Within B2GP-PLYP-D3(BJ)//ωB97X-D3(BJ), the gas-phase dissociative electron attachment e⁻ + SiHMe2Cl → SiHMeCl⁻ + CH3 (remark: not checked against measurements) is found to have a thermochemical threshold energy at 0 K of 2.31 eV. F-atom loss on electron ionization of gaseous SeOF₄ (products: SeOF₃⁺ + F + 2 e⁻) was studied in B2GP-PLYP-D3(BJ)//ωB97X-D3(BJ) (remark: not checked against measurements), where its thermochemical threshold energy at 0 K equals 13.22 eV. Within ωB97M-V//ωB97X-D3(BJ), the gas-phase dissociative ionization e⁻ + TiCl(OMe)3 → TiCl(OMe)2⁺ + OCH3 + 2 e⁻ (remark: not checked against measurements) is found to have a thermochemical threshold energy at 0 K of 11.32 eV. the loss of F⁻ from FeOF on gas-phase electron attachment to leave neutral FeO was studied in CCSD(T)//ωB97X-D3(BJ) (remark: not checked against measurements; some of this molecule's thresholds have a large triples correction; a ground state's spin is unsure), where its thermochemical threshold energy at 0 K equals 1.92 eV. the gas-phase dissociative ionization e⁻ + GeMe3(CH2Ph) → GeMe3 + CH2Ph⁺ + 2 e⁻ was studied in PBE0-D3(BJ)//ωB97X-D3(BJ) (remark: not checked against measurements), where its thermochemical threshold energy at 0 K equals 10.14 eV. the gas-phase ion-pair formation e⁻ + Hmmp → CH3OCH2C(CH3)2⁺ + OH⁻ + e⁻ (parent molecule: 1-methoxy-2-methyl-2-propanol) was studied in CCSD(T)//ωB97X-D3(BJ) (remark: not checked against measurements), where its thermochemical threshold energy at 0 K equals 9.11 eV. Within CCSD(T)//ωB97X-D3(BJ), the gas-phase dissociative electron attachment e⁻ + SiMe(OMe)3 → Si(OMe)3 + CH3⁻ (remark: not checked against measurements) is found to have a thermochemical threshold energy at 0 K of 4.10 eV. Within PBE0-D3(BJ)//ωB97X-D3(BJ), the gas-phase dissociative electron attachment e⁻ + Ta(NMe2)2 → Ta(NMe2)⁻ + NMe2 (remark: not checked against measurements) is found to have a thermochemical threshold energy at 0 K of 3.57 eV. the gas-phase EI fragmentation pathway COBr + e⁻ → CO + Br⁺ + 2e⁻ was studied in r2SCAN-D4//ωB97X-D3(BJ) (remark: not checked against measurements), where its thermochemical threshold energy at 0 K equals 12.15 eV. the electron-induced cleavage of a free RhH(PF₃) molecule into neutral RhH, the PF₃⁺ fragment ion and 2 outgoing electrons was studied in B2GP-PLYP-D3(BJ)//ωB97X-D3(BJ) (remark: not checked against measurements), where its thermochemical threshold energy at 0 K equals 13.60 eV. Cl-atom loss on electron ionization of gaseous CHFClI (products: CHFI⁺ + Cl + 2 e⁻) was studied in PBE0-D3(BJ)//ωB97X-D3(BJ), where its thermochemical threshold energy at 0 K equals 11.53 eV. the gas-phase dissociative electron attachment e⁻ + Ti(SH)2 → Ti(SH) + SH⁻ was studied in CCSD(T)//ωB97X-D3(BJ) (remark: not checked against measurements), where its thermochemical threshold energy at 0 K equals 1.63 eV.